Computed values

r2SCAN meta-GGA run on orthorhombic Mn3PbSO8 (Fdd2) finished: max. atomic spin moment ms = 4.420 μ_B
DFT-LDA run on monoclinic TiRuO4 (P21/c), +3% biaxial strain in the (010) plane finished: magnetic moment per atom = 0.0 μB/atom